Calculated properties

Calculations on gaseous Si(OMe)3(OAc) (name: (acetato)trimethoxysilane) with binary-encounter-Bethe (BEB) theory on G0W0 levels//ωB97X-D3(BJ) (remark: not checked against measurements) yield a total electron-impact ionization cross section at 12 eV of 0.274 Å², a total electron-impact ionization cross section at 15 eV of 1.98 Å², a total electron-impact ionization cross section at 20 eV of 6.73 Å², a total electron-impact ionization cross section at 30 eV of 14.6 Å², a total electron-impact ionization cross section at 50 eV of 21.9 Å² and a total electron-impact ionization cross section at 70 eV of 24.1 Å².